With DFT (r2SCAN), we obtain for Zr6RhSn in Pm-3 a calculated bandgap energy of 0.00 eV.
Calculations on Co6OF11 in Cm with hybrid DFT (HSE06) yield a calculated bandgap energy of 2.72 eV.